DFT results

At the PBEsol level, a two-dimensional structure of vanadium sulfide (VS<sub>2</sub>) shows an electronic density of states near the Fermi level (within about 0.2 eV) of 0.633 states/eV per atom, a spin polarisation of the electronic states near the Fermi level of -15.10 % and a largest local magnetic moment (spin contribution) of 0.599 μB.